Q: What does r²SCAN give for LiAgSc2O4 (space group P-3m1)?
A: The net spin moment is 0.00 μ_B/atom.

Task: estimate the r²SCAN result for KRh2P2 (space group I4/mmm).
Answer: crystallographic density Dx 5.09 g/cm^3, cohesive energy 4.55 eV per atom and DOS at the Fermi level 0.268 per eV per atom

Q: What does r2SCAN+rVV10 give for ordered Sb2Te0.5Se2.5 (space group R-3m)?
A: The cell volume per atom is 28.1 A^3/atom.

Task: estimate the r2SCAN+rVV10 result for CuSc2InS4 (space group P2/m).
Answer: bulk modulus K 66 GPa

Task: estimate the HSE result for CdF2 (space group P42/mnm).
Answer: net spin moment 0.00 μ_B/atom

Task: estimate the r²SCAN result for KAg3Zn2Cl8 (space group P-43m).
Answer: net spin moment 0.00 μ_B/atom

Task: estimate the r2SCAN+rVV10 result for ZnAu3O4 (space group R-3m).
Answer: crystallographic density Dx 8.51 g/cm^3, energy relative to competing phases 179 meV/atom and cohesive energy 3.45 eV per atom

Q: What does r2SCAN+U give for NiMn2TiO6 (space group R-3)?
A: The modulus of rigidity (G) is 80 GPa and the modulus of elasticity is 211 GPa.